Compound	Case	Method	Remark	Result
solid La(ptac)3(bipy)	molecular crystal, space group P-1, 2 formula units per primitive cell, hypothetical packing copied from the Ce analogue	PBE0-D4//rev-vdW-DF2	the same calculation in rev-vdW-DF2 missed its lab check on differences between like compounds	static sublimation energy without vibrational contributions 189.0 kJ/mol; Δ_subH at 298 K (approximated by static Δ_subE − 2RT) 184.0 kJ/mol; ΔE_disp (D4 part of the static sublimation energy) 187.8 kJ/mol
the sublimation In2(tBu)4(C2H6NO)2(s) → In2(tBu)4(C2H6NO)2(g) (C2H6NO has SMILES CN(C)[O-])	molecular crystal, space group P-1, 2 formula units per primitive cell, hypothetical packing copied from the Ga analogue	r²SCAN+rVV10//rev-vdW-DF2	the same calculation in rev-vdW-DF2 missed its lab check on differences between like compounds; the real compound may be bridged, and far less volatile	static sublimation energy without vibrational contributions 149.8 kJ/mol; Δ_subH at 298 K (approximated by static Δ_subE − 2RT) 144.8 kJ/mol
solid Cr(C13H14)(CO)3 (C13H14 has SMILES C=CCC1C(C)=Cc2ccccc21)	molecular crystal, space group P21/c, 4 formula units per primitive cell	r²SCAN-D4//rev-vdW-DF2	the same calculation in rev-vdW-DF2 missed its lab check on differences between like compounds	static sublimation energy without vibrational contributions 123.7 kJ/mol; Δ_subH at 298 K (approximated by static Δ_subE − 2RT) 118.8 kJ/mol; ΔE_disp (D4 part of the static sublimation energy) 67.2 kJ/mol
solid Cr(C6H6FN)(CO)3 (C6H6FN has SMILES Nc1ccc(F)cc1)	molecular crystal, space group Pnma, 4 formula units per primitive cell	PBE0-D4//rev-vdW-DF2	the same calculation in rev-vdW-DF2 missed its lab check on differences between like compounds	static sublimation energy without vibrational contributions 119.6 kJ/mol; ΔH_subl at T = 298 K 113.0 kJ/mol; ΔE_disp (D4 part of the static sublimation energy) 91.9 kJ/mol
solid Re(C5HMe4)O3 (C5HMe4 has SMILES Cc1c(C)c(C)[cH-]c1C)	molecular crystal, space group P21/c	r²SCAN+rVV10//rev-vdW-DF2	the same calculation in rev-vdW-DF2 missed its lab check on differences between like compounds	static sublimation energy without vibrational contributions 135.9 kJ/mol; ΔH_subl at T = 298 K 130.1 kJ/mol
OsF6(s)	molecular crystal, space group Pnma, 4 formula units per primitive cell	PBE0-D4//rev-vdW-DF2	the same calculation in rev-vdW-DF2 missed its lab check on differences between like compounds; the crystal's electronic state is unsure; a free molecule's electronic state is unsure	static sublimation energy without vibrational contributions 38.3 kJ/mol; ΔH_subl at T = 298 K 32.5 kJ/mol; ΔE_disp (D4 part of the static sublimation energy) 45.3 kJ/mol
solid Co(C10H16)(C5Me5) (C10H16 has SMILES CC1=C(C)C(C)C(C)=C1C)	molecular crystal, space group Pbca, 8 formula units per primitive cell, hypothetical packing copied from the Rh analogue	rev-vdW-DF2	this method missed its lab check on differences between like compounds; this functional's sublimation energies depend on the pseudopotentials	static sublimation energy without vibrational contributions 106.3 kJ/mol; Δ_subH at 298 K (approximated by static Δ_subE − 2RT) 101.4 kJ/mol; E_coh (relative to isolated molecules at the in-crystal geometry) 110.6 kJ/mol; intramolecular energy change on going from the crystal conformation to the relaxed gas-phase conformation -4.2 kJ/mol
solid W(iPr-amd)(C3H7N)Cl3 (C3H7N has SMILES CC(C)[N-2])	molecular crystal, space group P21/c, 8 formula units per primitive cell, an ordered model of a disordered crystal	r²SCAN+rVV10//rev-vdW-DF2	the same calculation in rev-vdW-DF2 missed its lab check on differences between like compounds	static sublimation energy without vibrational contributions 129.7 kJ/mol; Δ_subH at 298 K (approximated by static Δ_subE − 2RT) 124.7 kJ/mol